DFT results

silver thallium selenide AgTlSe (No. 62), (010) surface, 9.2 Å film | GGA-PBEsol | E_vac − E_VBM: 4.9 eV
MnSiO4 (No. 65), neutral Si-site vacancy (V(Si)), 36-atom cell | GGA-PBE | calculated gap between the highest occupied and lowest unoccupied levels: 0.000 eV
potassium iridium oxide K4IrO4 (No. 87), neutral interstitial Ir (Ir(i)), 36-atom cell, from the pure elements | r2SCAN+D3(BJ) (remark: doubtful: it includes the strain energy of another functional's geometry) | defect formation energy: 2.6 eV
o-hafnium(IV) oxide (100) (No. 29), 10.4 Å film | HSEsol | E_vac − E_VBM: 8.3 eV
Sn2GeSi (P3m1) | PET-OMAD-S (machine-learned potential) | bulk modulus B_0: 53 GPa
HgPdCs2I5Cl (No. 42) | SevenNet-0 (machine-learned potential) | formation energy per atom: -1.0 eV atom⁻¹
α-molybdenum digermanide (100), 9.5 Å film | r²SCAN | work function Φ: 4.9 eV
In2GeSiO7 (No. 8), Mg-for-In substitution (Mg(In)), 16.7% Mg | HSE06@PBE | calculated widest band gap in the vicinity of the Fermi level: 3.210 eV | calculated gap between the highest occupied and lowest unoccupied levels: 1.056 eV | total spin moment m_s of the cell: 0.998 μ_B | largest atomic spin magnetic moment: 0.180 μ_B
TaSi3Ge4 (P-43m), Al substituting for Si, 16.7% Al | LDA | avg. dopant–NN distance (4 neighbors): 2.469 Å | relative variation of the volume per atom: 0.758 %
B2 cobalt monoaluminide (110) (No. 221), 8.1 Å film | GGA-PBE | average nearest-neighbor distance: 2.438 Å | film thickness (nucleus to nucleus): 6.236 Å | closest atom–atom distance: 2.408 Å
3C-carborundum, neutral F at an interstitial site (F(i)), 54-atom cell | GGA-PBEsol | calculated widest band gap in the vicinity of the Fermi level: 1.382 eV | calculated gap between the highest occupied and lowest unoccupied levels: 0.000 eV [experiment: undoped SiC (3C, F-43m): band gap = 2.2 eV (bulk)]
HPbOBr (100) (No. 62), 10.9 Å film | LAK (remark: doubtful: it includes the strain energy of another functional's geometry) | surface energy γ: 0.4 J/m^2